First-principles data

Compound; Case; Theory; Remark; Relative energy with respect to the ferroelectric Pca2_1 phase [meV per formula unit]
Si-doped t-HfO2 (P42/nmc) with 3.12% cation substitution and 1.56% of O sites vacant, the vacancies left uncompensated; fully relaxed, single Hf31SiO63 SQS; HSE06 on r²SCAN+rVV10 geometries; the same calculation in r2SCAN+rVV10 missed its lab check; 33.3
monoclinic (P21/c) Hf0.5Zr0.5O2 with Al on 6.25% and Sc on 6.25% of cation sites and compensating vacancies on 3.12% of O sites; fully relaxed, single Hf14Zr14Al2Sc2O62 SQS; HSE06 on r²SCAN+rVV10 geometries; "not checked against measurements; a more distorted form of the stress-free polar phase is lower"; -63.9
antipolar Pbca phase of Hf0.5Zr0.5O2 with Be substituted on 6.25% of the cation sites and 3.12% of the O sites vacant for charge compensation; fully relaxed, single Hf15Zr15Be2O62 SQS; r²SCAN+rVV10; not checked against measurements; 2.5
antipolar orthorhombic (Pbca) ZrO2 with Sn on 18.8% of the cation sites; stress-free, one quasi-random Zr26Sn6O64 cell; HSE06 on r²SCAN+rVV10 geometries; not checked against measurements; 8.9
monoclinic (P21/c) ZrO2 with Gd on 6.25% of the cation sites and F on 3.12% of the anion sites; stress-free, one quasi-random Zr30Gd2O62F2 cell; HSE06 on r²SCAN+rVV10 geometries; not checked against measurements; -50.7
tetragonal P42/nmc ZrO2 co-doped with La on 12.5% of cation sites and F on 6.25% of anion sites; fully relaxed, single Zr28La4O60F4 SQS; DFT (PBEsol); "the same calculation in r2SCAN+rVV10 missed its lab check; the tetragonal cell is distorted, and is tetragonal only on average"; 6.3
tetragonal (P42/nmc) ZrO2 with In on 6.25% of the cation sites and compensating vacancies on 1.56% of the O sites; stress-free, one quasi-random Zr30In2O63 cell; r2SCAN meta-GGA; the same calculation in r2SCAN+rVV10 missed its lab check; 17.6
tetragonal (P42/nmc) Hf0.5Zr0.5O2 with Y on 3.12% of the cation sites, Gd on 3.12% of the cation sites and compensating vacancies on 1.56% of the O sites; stress-free, one quasi-random Hf15Zr15YGdO63 cell; r2SCAN meta-GGA; the same calculation in r2SCAN+rVV10 missed its lab check; 25.4